DFT results

At the r2SCAN with semicore states level, a Zn atom (bonded to 4 O at 1.90 to 2.03 Å) in amorphous Ga-Zn oxide (Ga:Zn = 1:5) (defect-free, quenched sample 3) (remark: such values missed their lab check; a learned potential made the glass) shows a C_Q(⁶⁷Zn) of -21.2 MHz.